Computed values

harmonic transition-state theory on rev-vdW-DF2 run on bond-breaking step that turns adsorbed AlHF₂ into adsorbed AlF₂ plus hydrogen adatom on Al/Ir-terminated IrAl(110) (remark: this method missed its lab check on barriers; a bond is so stretched that an adsorbate may be little more than its pieces) finished: log10 of the rate constant of the forward reaction in s⁻¹ at 200 °C = 11.7, log10 of the rate constant of the forward reaction in s⁻¹ at 300 °C = 12.0, log10 of the rate constant of the forward reaction in s⁻¹ at 400 °C = 12.2
r2SCAN+rVV10 run on lone O ad-atom on Pd(111) (remark: not checked against measurements; the slab's magnetism may be an artefact) finished: adsorption energy relative to the free atom (negative = bound) = -4.280 eV
TASK on r2SCAN geometries run on Cd-doped ZnO (P63mc, 6.25% of Zn sites substituted, 2.6×10²¹ cm⁻³), periodic array of neutral dopants, at the undoped r2SCAN lattice, no spin-orbit coupling (remark: not checked against measurements) finished: CB velocity ratio (doped/undoped, corrected for zone folding, at the EF expected for 1 e⁻ per dopant) = 0.99, unfolded conduction-band spectral weight at the Fermi level expected for one electron per dopant = 97 %, cadmium admixture in the conduction band at the level reached if each dopant gave one electron = 7.6 %, percentage contribution of the replaced atom to the undoped conduction band, at the level it would fill to if each dopant gave one electron = 2.7 %
r2SCAN+rVV10 run on bare α-Al2O3(0001), surface Al atom (bonded to 6 O; 0.7 Å below the adsorbate-free surface's top heavy atom) beside the adsorbed product of the step SiMe3Cl → SiMe3* + Cl*, coverage 0.73 per nm² (remark: the product may have lower forms) finished: min. Al-O bond distance = 1.73 Å, d_max(Al–O) = 2.14 Å
rev-vdW-DF2 on r2SCAN+rVV10 geometries run on Cr single atom on defective free-standing 1H-WSe₂ monolayer with one missing W atom (remark: the same calculation in r2SCAN+rVV10 missed its lab check) finished: binding strength at the deepest site, measured from the isolated atom (positive if bound) = 9.25 eV, lowest-energy-site energy with respect to an adatom on the pristine monolayer = -8.37 eV
PBEsol + Kubo-Greenwood run on TaN [Fm-3m], randomly placed Si atoms on Ta sites, 5.8 per 100 lattice sites, or 12% of the Ta sites, atoms at rest, averaged over directions (remark: not checked against measurements; the perfect host distorts too; part may come from the host's own distortion; many defects may have changed form on relaxing) finished: residual (zero-temperature) resistivity = 120 μΩ cm, concentration-normalised residual resistivity of the defects = 21 μΩ cm per % of sites
r2SCAN+rVV10//rev-vdW-DF2 run on CH₃CH(CH₃)NCHCH(ads) → CH₃CH(CH₃)N(ads) + C₂H₂(ads) on mixed-terminated (Ni/Si) NiSi(111) (remark: the same calculation in rev-vdW-DF2 missed its lab check; the surface itself rearranges) finished: intrinsic activation energy of the surface step, from the adsorbed reactant = 1.41 eV
PBE0-D3(BJ)//ωB97X-D3(BJ) run on ion-pair production in the gas phase (e + W(C₆H₆)₂ → C₆H₆⁺ + W(C₆H₆)⁻ + e) (remark: not checked against measurements; a ground state's spin is unsure) finished: thermochemical reaction threshold ΔE(0 K) = 12.30 eV